{"formula": "W3NiB3", "sg": "No. 63", "case": "(130) surface", "xc": "DFT (r2SCAN)", "remark": "on (130), nearest to W", "E_a(H2S* dissociation, r2SCAN) [eV]": 0.15, "r2SCAN transition-state energy for H2S dissociation [eV]": -1.157}
{"formula": "Pd5AlGe", "sg": "P4/mmm", "case": "(101) surface", "xc": "DFT (r2SCAN)", "remark": "on (101), nearest to Pd", "E_a(H2S* dissociation, r2SCAN) [eV]": 0.26, "r2SCAN transition-state energy for H2S dissociation [eV]": -0.56, "H2S dissociated-state energy with the fragments next to each other (r2SCAN meta-GGA) [eV]": -1.07}
{"formula": "ScNiB4", "sg": "No. 55", "case": "(211) surface", "xc": "DFT (r2SCAN)", "remark": "on (211), next to Sc", "E_a(H2S* dissociation, r2SCAN) [eV]": 0.14, "r2SCAN transition-state energy for H2S dissociation [eV]": -0.576}
{"formula": "ScMg5Pd6", "sg": "No. 10", "case": "(001) surface", "xc": "DFT (r2SCAN)", "remark": "on (001), S next to Mg, H to Pd", "E_a(H2S* dissociation, r2SCAN) [eV]": 0.12, "r2SCAN transition-state energy for H2S dissociation [eV]": -0.247}